## diamond cubic Si [Fd-3m], C on Si's site next to interstitial Fe, net spin 3 μB at charge +1 and 2 μB at charge 0, in a metastable form at charge +1
HSE results
remark: the pair isn't bound at some charges
ΔQ (+1/0): 1.17 amu^½ Å
peak atomic displacement for the +1/0 charge-state pair: 0.11 Å

## amorphous SiO2 surface model (OH coverage = 4.1 nm⁻²), band of the bend of OH bonded to Si (mixed with the motion of the slab's own bonds; the lower in wavenumber of 2 such; one mode per cell) at the reacting site before the step O-H* + SiHCl3 → O-SiHCl2* + HCl, 1.5 nm² cell
GGA-PBEsol results
remark: not checked against measurements; one small patch, and a learned potential made the glass; less sure, as it couples to atoms that were held; rough, from few k-points
integrated IR absorption intensity per cell, summed over both in-plane polarisations: 380 km/mol

## HCHO* → CH2* + O* on Si/Ti-terminated Ti5Si3(0001)
RPBE//rev-vdW-DF2 results
remark: the program warned about an electronic state
E_a from the adsorbed reactant: 0.72 eV
E_a,app (from the gas-phase reactant): -1.53 eV

## reaction Rh(EtCp)* + O* → Rh(cyclo[C(CHCH3)CHCHCHCH])* + OH* on Rh(100)
rev-vdW-DF2 results
remark: this method missed its lab check; the barrier may be too low, as DFT didn't follow the whole path
activation barrier with respect to the separately adsorbed reactants: 0.93 eV

## Ru(CH3)Cp(CO)2 adsorbed on Ru(0001) precovered with 10.1 O per nm², 1.59 nm² cell
rev-vdW-DF2 results
minimum Ru(ads)-Ru(surf) bond distance: 2.82 Å
smallest bond length between C of the adsorbate and Ru of the surface: 2.03 Å
smallest bond length between O of the adsorbate and Ru of the surface: 2.15 Å
longest Ru-C bond length in the adsorbate: 2.34 Å
length of the longest C-C bond within the adsorbed species: 1.44 Å
longest C-O bond length in the adsorbate: 1.25 Å

## monoclinic HfO2 [#14], complex formed by oxygen-site nitrogen and interstitial lithium, charge +1, spin 1/2, on the O site with 3 Hf at a mean 2.08 Å, about C1 symmetry, nucleus: O with 3 Hf at 2.05 to 2.14 Å, 2.81 Å from the atom with the most spin
HSE results
remark: this charge is never the stable one
Fermi contact hyperfine coupling a_iso of ¹⁷O: -8.70 MHz
anisotropic ¹⁷O hyperfine coupling constant b (A∥ = a + 2b): -5.36 MHz
electric quadrupole interaction constant eQV_zz/h of O-17: 0.72 MHz
EFG asymmetry (V_xx − V_yy)/V_zz: 0.77
Voronoi spin population of the atom: 0.032 electrons
s-projected spin magnetization within the atom's PAW sphere: 0.001 electrons

## (010)-oriented monoclinic HfO2 between two (001)-oriented TiN electrodes, C on N's site (in the electrode's outer plane; nearest its centre are C at 0.0 Å, Ti at 2.0 Å and Ti at 2.1 Å) in a stack
PBEsol on r²SCAN geometries results
remark: atoms' shifts narrowly missed their lab check; one small model of the interface; the stack has a lower, rebuilt form
change in initial-state Ti 2p binding energy caused by the defect at one atom 2.0 Å from its centre: -0.24 eV
change in Ti 2p binding energy on introducing the defect (initial-state model, 3-atom average at 2.1 Å from the defect centre): -0.20 eV
change in initial-state Ti 2p binding energy caused by the defect at one atom 2.2 Å from its centre: -0.08 eV
change in N 1s binding energy on introducing the defect (initial-state model, 2-atom average at 2.9 Å from the defect centre): -0.01 eV
change in initial-state O 1s binding energy caused by the defect at one atom 2.9 Å from its centre: -0.04 eV
change in N 1s binding energy on introducing the defect (initial-state model, 5-atom average at 3.0 Å from the defect centre): -0.03 eV

## rhombohedral BaTiO3, barium-site tungsten
HSE results
remark: spin-orbit coupling matters here, and is left out; less sure for a partly filled d or f shell; a charge may not be stable; the host's gap is unsure
(+4/+3) transition level above the valence band: 2.98 eV
(+4/+3) transition level below the conduction band: 1.18 eV
(+3/+2) triple donor level above the valence band: 3.17 eV
(+3/+2) triple donor level below the conduction band: 0.99 eV

## SrHfO3 (perovskite, 8 f.u.) with In-for-Hf substitution (×1) and interstitial H (×1), lowest arrangement found, stress-free, space group P1, pseudocubic axes a ≤ b ≤ c
DFT-LDA results
remark: not checked against measurements; includes local shifts around the defects
mean polar off-centring of hafnium along the a axis: 0.010 Å
b component of the average Hf polar displacement: 0.004 Å
polar displacement parallel to c averaged over hafnium sites: 0.015 Å
P_ion (formal charges): 2.3 μC/cm²

## Ge(111), with one F on each top Ge atom, etch step (*Ge)GeF3 + Cl2(g) → *GeCl + GeClF3(g) (Cl2 breaking the last Ge-Ge back bond; once the site has reacted with 2 F2), 1.25 nm² cell
ωB97M-V//r²SCAN+rVV10 results
remark: not checked against measurements; an adsorbed atom starts beneath the surface
reaction energy ΔE = E(separated products) − E(separated reactants): -2.31 eV

## gas-phase ion-pair formation e⁻ + Y(NH2)(OEt)2 → Y(NH2)(OEt)⁺ + OEt⁻ + e⁻
r²SCAN-D4//ωB97X-D3(BJ) results
remark: not checked against measurements
0 K thermochemical limit for the reaction: 8.42 eV

## Si-O bond cleavage in Si(OH)2-O of ring Si(OH)2O(SiH2O)3 by H2PO4⁻ in water (SiO2 cluster model), 3 further explicit waters, etchant at 1 mol/L, associative path
PBE0-D3(BJ)/SMD//B3LYP-D4 results
remark: this method missed its lab check
ΔG of the reactant complex vs. separated reactants (25 °C): 2.6 kJ/mol
G(TS1) − G(separated reactants) for Si–O formation at 25 °C: 48.8 kJ/mol
ΔG of the first intermediate (adduct) vs. separated reactants at 25 °C: 40.8 kJ/mol
relative Gibbs energy of TS2 (hydrogen transfer, 25 °C, separated reactants as zero): 67.2 kJ/mol
G_rel of intermediate 2 (adduct, 25 °C, reference: reactants at infinite separation): 67.6 kJ/mol
Gibbs energy ΔG of the post-reactive complex relative to the reactants at infinite separation (25 °C): 1.0 kJ/mol

## the aqueous cleavage of the Si-Si bond of SiF3-SiH2BH3⁻ (a cluster model of boron-doped silicon) by water, 3 further explicit waters, in pure water, associative path
PBE0-D3(BJ)/SMD//B3LYP-D4 results
remark: this method missed its lab check
ΔG of the reactant complex vs. separated reactants (25 °C): 21.7 kJ/mol
ΔG_TS1 vs. isolated reactants (Si–O bond making plus 2 H transfers, T = 25 °C): 57.7 kJ/mol
Gibbs free energy of the intermediate (adduct) relative to the separated reactants at 25 °C: 40.2 kJ/mol
G_rel(TS2) for Si-Si scission and H transfer (T = 25 °C, isolated reactants = 0): 136.2 kJ/mol
Gibbs energy ΔG of the post-reactive complex relative to the reactants at infinite separation (25 °C): -62.5 kJ/mol

## a-As2Se3, one He atom
r²SCAN on r²SCAN+rVV10 geometries results
remark: not checked against measurements; a learned potential made the glass; in some cells a lower path may be missing, or the top is approximate, as no saddle converged
median activation energy of permeability for 5 model cells (peak of the lowest-barrier path across the glass, gas-phase reference): 0.53 eV
diffusion energy barrier ΔE_diff (top of the easiest pathway through the glass, with the lowest-energy site as zero), median value for 5 cells: 0.44 eV

## cation–anion codoped Pca2₁ ZrO2 (La on 6.25% of cation sites, H on 3.12% of anion sites), stress-free, one quasi-random Zr30La2O62H2 cell, uniform polarization reversal with oxygen crossing the cation planes, through Pbcm
r²SCAN results
remark: the same calculation in r2SCAN+rVV10 missed its lab check; real films switch at far lower fields
theoretical intrinsic coercivity from the steepest slope of the polarization-reversal path, forward: 14.2 MV/cm
ideal coercive field from the steepest point of the switching energy profile, backward: 14.2 MV/cm

## transfer of one chlorine atom from Al(CH3)2Cl* to the surface, leaving Al(CH3)2*, on NiAl(110) (Al/Ni-terminated, 7.5 preadsorbed CH3/nm²), 0.94 nm² cell
optB88-vdW//rev-vdW-DF2 results
remark: the same calculation in rev-vdW-DF2 missed its lab check on clean surfaces' barriers; the layer rearranges into a higher form than its reference, and a lower one may exist; an adsorbed state may be short-lived; the layer has a lower arrangement that the search missed; the barrier may be far too high, as the path may not begin at the reactant's lowest pose
E_a,rev (from separately adsorbed products): 0.85 eV